Computed values

Within G0W0 from HSE06 with spin-orbit coupling, Pb3MgS4 (Pm-3m) is found to have a signed inversion gap at the G0W0 level (negative when bands are inverted) of 0.33 eV and a G₀W₀ margin of the topological class of 0.33 eV.
SbSe (P-3m1) was studied in G0W0 from HSE06 with spin-orbit coupling, where its signed inversion gap at the G0W0 level (negative when bands are inverted) equals -0.14 eV and its G₀W₀ margin of the topological class equals 0.14 eV.